[r2SCAN] Sn2Ti5C3 in R-3m, NM calculation: E_form = -0.86 eV/atom